First-principles data

Calculations on FeO6SnSr2 in #225 with LDA yield a magnetic moment of 0.40 μB/atom. With PBEsol, we obtain for PtPdAu2 in P2/m (-1.5% uniaxial strain along [100]) a longest distance from Pd to its first shell of neighbours of 2.837 Å and a mean transverse strain of 0.553 %. Calculations on cubic GeTe in #225 ((001)-plane biaxial strain: -1.5%) with PBE yield a mean in-plane stress, positive in tension of -2.354 GPa. Calculations on ordered In0.5Ga0.5P in #156 ((0001)-plane biaxial strain: -1.2%) with GFN1-xTB (tight binding) yield a lowest optical phonon at the zone centre (negative if imaginary) of 53.13 cm⁻¹. With HSE06@PBE, we obtain for Al3As2Sb in #156 (ε_[0001] = +1.5%, uniaxial) a calculated smallest direct gap of 1.290 eV. Calculations on tetragonal BaO3Ti ((100)-plane biaxial strain: +0.75%) with HSEsol yield a calculated smallest direct gap of 3.622 eV. In experiments on unstrained BaO3Ti (P4mm), the smallest direct gap is 3.05 eV (298 K, optical absorption). Calculations on NbO5Ta in #11 (+1.5% [001]/[010] shear strain) with PET-OMAD-S (machine-learned potential) yield an energy relative to the unstrained cell of 0.185 meV/atom and a shear stress of 0.269 GPa. Calculations on GeO7Sc2Si in #8 with WC yield a formation energy of -2.89 eV/atom. Calculations on AgCu3O2 in #166 (P = 16 GPa) with PBEsol (remark: doubtful) yield a static dielectric constant of 13.8. With HSE06, we obtain for CdIn2O4 in #74 ((001)-plane biaxial strain: +1.5%) a calculated smallest direct gap of 1.641 eV. With PBE, we obtain for C2HfTa in #166 ((0001)-plane biaxial strain: -1.5%) a density of states within about 0.2 eV of the Fermi level of 0.222 states/eV per atom, an energy relative to the unstrained cell of 10.20 meV/atom and a mean in-plane stress, positive in tension of -9.292 GPa. Calculations on Cd2HfO6Ti in #146 ((0001)-plane biaxial strain: -1%) with PBEsol yield a volume of 11.8 Å³/atom.